Computed values

formula, symmetry, system, functional, remark, result
LiMg2Pt, R-3m, under +2% of biaxial strain in the (111) plane, DFT-PBEsol, -, density of states N(E) averaged over approximately EF ± 0.4 eV 0.355 states/eV per atom
Li4CaMgSi2, R3m, "neutral Ca antisite on the Li site (next to 3 Li and 3 Si), 32-atom host supercell", DFT-PBEsol, -, density of states N(E) averaged over approximately EF ± 0.4 eV 0.197 states/eV per atom
Hf2Ti2NbC4N, Imm2, -, DFT (LDA), -, density of states N(E) averaged over approximately EF ± 0.4 eV 0.256 states/eV per atom
HfN, P63/mmc, "neutral Hf vacancy, under -3% of biaxial strain in the (0001) plane, 36-atom cell", DFT (r2SCAN), -, density of states N(E) averaged over approximately EF ± 0.4 eV 0.251 states/eV per atom
Fe3Co4Ni5, Pmmm, -, DFT-PBE, -, density of states N(E) averaged over approximately EF ± 0.4 eV 0.867 states/eV per atom; degree of spin polarisation around EF -53.62 %; largest atomic spin magnetic moment 2.781 Bohr magnetons
ordered TiNiSi0.5Ge0.5, Pmn2_1, -, DFT (LDA), -, density of states N(E) averaged over approximately EF ± 0.4 eV 0.502 states/eV per atom; enthalpy of mixing ΔH_mix from the Pnma end members TiNiGe and TiNiSi -0.192 meV per atom
ordered Ta0.25Nb0.75C, Pm-3m, "neutral vacancy on the Nb sublattice, 32-atom host supercell", PW91, "doubtful: the k-mesh, or the interpolation on it, may be too coarse", density of states N(E) averaged over approximately EF ± 0.4 eV 0.336 states/eV per atom
WMo5, P4/mmm, "neutral C interstitial, 24-atom host supercell", WC, -, density of states N(E) averaged over approximately EF ± 0.4 eV 0.647 states/eV per atom
BaPd2PAs, P4mm, -, DFT-PBEsol, doubtful, density of states N(E) averaged over approximately EF ± 0.4 eV 0.411 states/eV per atom
ThAgPO, P4/nmm, "neutral F interstitial, 32-atom host supercell", DFT-PBEsol, -, density of states N(E) averaged over approximately EF ± 0.4 eV 0.191 states/eV per atom
ordered Ta0.25Nb0.75As0.25P0.75, Cm, "O incorporated on the P sublattice (site 3 of 3), on 1 of 9 sublattice sites", DFT-PBE, -, density of states N(E) averaged over approximately EF ± 0.4 eV 0.267 states/eV per atom
FeNi4, C2/m, "Ag incorporated on the Ni sublattice, on 1 of 24 sublattice sites", DFT (r2SCAN), -, density of states N(E) averaged over approximately EF ± 0.4 eV 0.938 states/eV per atom; degree of spin polarisation around EF -69.43 %; total spin moment ms of the cell 34.54 Bohr magnetons; largest atomic spin magnetic moment 3.154 Bohr magnetons
PdNi3Si4, Pm, "neutral Si antisite on the Ni site (site 3 of 3), 32-atom host supercell", DFT (r2SCAN), -, density of states N(E) averaged over approximately EF ± 0.4 eV 0.311 states/eV per atom
HfZr4C2N3, Cm, "neutral Zr vacancy (site 3 of 4), 30-atom cell", DFT-PBE, -, density of states N(E) averaged over approximately EF ± 0.4 eV 0.214 states/eV per atom
NbWSi4, C2/m, "Hf incorporated on the Nb sublattice, -3% equibiaxial strain parallel to (001), a {101} plane of the underlying tetragonal lattice, Hf doping level 25%", DFT-PBE, -, density of states N(E) averaged over approximately EF ± 0.4 eV 0.254 states/eV per atom
HfTa4C5, C2/m, "neutral N interstitial, 30-atom host supercell", DFT-PBE, -, density of states N(E) averaged over approximately EF ± 0.4 eV 0.265 states/eV per atom